First-principles data

compound, space group, system, method, remark, E_f [eV]
BeCdGe2As4, I-4, "point defect As(Cd) (q = 0), 32-atom host supercell, chemical potentials taken from the elemental phases", PET-OMat-S (machine-learned potential), -, 1.44
WMoSSe2Te, P3m1, "point defect S(W) (q = 0) (next to 6 Se), 48-atom host supercell, chemical potentials taken from the elemental phases", rVV10, -, 4.59
MgZn5S5Se, P3m1, "neutral S vacancy (site 1 of 5), 36-atom cell, from the pure elements", r²SCAN+D3(BJ)-ATM, -, 4.30
ordered Ta0.75Nb0.25Co2, P-4m2, "point defect V(Ta) (q = 0) (next to 12 Co and 4 Ta), 24-atom host supercell, chemical potentials taken from the elemental phases", r²SCAN+rVV10, doubtful: it includes the strain energy of another functional's geometry, 2.82
W3VS7Se, P3m1, "point defect Vac(W) (q = 0) (site 3 of 3), 36-atom host supercell, chemical potentials taken from the elemental phases", HSE06+D3(BJ), doubtful: it includes the strain energy of another functional's geometry, 6.57
InAl5N5P, P3m1, "point defect P(Al) (q = 0) (site 5 of 5), 48-atom host supercell, chemical potentials taken from the elemental phases", r²SCAN+D3(BJ), -, 5.25
MgCd5S4Te2, P3m1, "point defect V(S) (q = 0) (site 2 of 4), 36-atom host supercell, chemical potentials taken from the elemental phases", PBEsol, -, 2.96
BaPbTi2O6, Amm2, "neutral Ti vacancy, 30-atom cell, from the pure elements", HSE06, doubtful: it includes the strain energy of another functional's geometry, 13.95
La8Ge3Se5, R-3m, "point defect V(Se) (q = 0) (site 3 of 3), 32-atom host supercell, chemical potentials taken from the elemental phases", r²SCAN+SOC, doubtful: it includes the strain energy of another functional's geometry, 5.12
1T-PdSe2, -, "point defect Pd(Se) (q = 0), in the selenium-rich limit, using a cell of 27 atoms", r2SCAN, doubtful: it includes the strain energy of another functional's geometry, 1.32
MgYGaS4, Imma, "point defect Mg(Ga) (q = 0), 28-atom host supercell, chemical potentials taken from the elemental phases", PBEsol, -, -0.23
Sc5Te2, Cmcm, "point defect V(Sc) (q = 0) (site 2 of 5), in the scandium-rich limit, using a cell of 28 atoms", r2SCAN, -, 0.38